First-principles data

orthorhombic PbZrO$_3$ [Pbam], point defect Sn$_{\mathrm{Pb}}$, Wyckoff site 4g, coordinated by 4 O atoms, average bond length 2.50 Å / r²SCAN / distance from the Sn atom to its nearest neighbour, O (charge -4): 2.40 Å / displacement of the Sn atom from the lattice site (charge -4): 0.77 Å